Computed values

[r²SCAN+rVV10] Re3H(110) surface [Immm]: work function = 4.86 eV